| compound | symmetry | system | method | result |
|---|---|---|---|---|
| lanthanum iridium silicide (LaIrSi3) | I4mm | neutral vacancy on the Ir sublattice (V_{Ir}), 25-atom simulation cell | optB88-vdW | mean density of states in a window of roughly ±0.4 eV centred on EF 0.348 states/eV per atom |
| ruthenium cobalt silicide (RuCo3Si4) | R3 | Bi substituting for Si (Bi_{Si}) (next to 5 Co, 2 Ru and 6 Si), 25% Bi doping | GGA-PBE | mean density of states in a window of roughly ±0.4 eV centred on EF 0.567 states/eV per atom; total spin moment per cell 0.000 μB; largest atomic spin magnetic moment 0.000 μB |
| ordered PtS0.4Se1.6 | P1 | - | rev-vdW-DF2 | mean density of states in a window of roughly ±0.4 eV centred on EF 0.220 states/eV per atom |
| CoPdNi intermetallic | P3m1 | Ag substituting for Ni (Ag_{Ni}), 11.1% Ag doping | GGA-PBEsol | mean density of states in a window of roughly ±0.4 eV centred on EF 1.195 states/eV per atom; spin polarization ratio near the Fermi energy -67.70 %; total spin moment per cell 24.25 μB; largest atomic spin magnetic moment 1.834 μB |